Computed values

CHCHCHCCHCH/Rh(100) adsorption system / rev-vdW-DF2 / d_min(C–Rh), adsorbate C to surface Rh: 1.97 Å / maximum C-C bond length within the adsorbate: 1.45 Å